LDA run on polar o-Hf0.5Zr0.5O2 with 6.25% of the cations replaced by Sn, (111) film with ε_xx = ε_yy = 0% in the film plane, one Hf15Zr15Sn2O64 SQS supercell, all polar units switched together via the tetragonal phase (remark: not checked against measurements) finished: switching barrier = 53.5 meV per formula unit, energy of the reversed state relative to the start, with the dopants left in place = 1.1 meV per formula unit, spontaneous polarization (half the charge switched along c) = 55.4 μC/cm²
HSE06 run on baddeleyite (zirconium(IV) oxide), Zr-site Ag (Ag_Zr), total magnetic moment 1 μB for q = 0 and 0 μB for q = -1 (remark: one charge is never the lowest (negative U); the same atoms are lower as another defect; from an extrapolated curve; such barriers missed their lab check, and real ones can be far lower) finished: classical capture barrier from the configuration-coordinate curves (electron capture at charge 0) = 1.56 eV, Marcus capture barrier (electron capture at charge 0) = 1.47 eV